Simulation summary

Hf(OiPr)4 adsorbed on amorphous SiO2 with 4.1 OH per nm² (coverage 0.34 per nm², intact) was studied in RPBE-D3//r2SCAN+rVV10 (remark: the same calculation in r2SCAN+rVV10 missed its lab check; one small patch, and a learned potential made the glass; counts from the monomer, though the vapour can be largely dimers; the surface is metastable, as it has a lower form; at best metastable, as a reacted form is lower in r2SCAN+rVV10), where its adsorption energy (negative if bound) equals -1.38 eV.
Within rev-vdW-DF2//r2SCAN+rVV10, CF3 on hydroxylated α-Al2O3(0001) with 15.3 bridging OH per nm² (coverage 0.73 per nm², intact) (remark: not checked against measurements) is found to have an adsorption energy (negative if bound) of -0.25 eV.
Within RPBE-D3//r2SCAN+rVV10, AlCl3 adsorbed on Cl-terminated Si(111), with one Cl on each top Si atom (coverage 0.87 per nm², intact) (remark: not checked against measurements; counts from the monomer, though the vapour can be largely dimers) is found to have an adsorption energy (negative if bound) of -0.30 eV.
O2 on the hydroxylated (001) facet of monoclinic-phase HfO2 bearing 7.6 bridging OH nm⁻² (coverage 0.95 per nm², intact) was studied in rev-vdW-DF2//r2SCAN+rVV10 (remark: not checked against measurements), where its adsorption energy (negative if bound) equals -0.13 eV.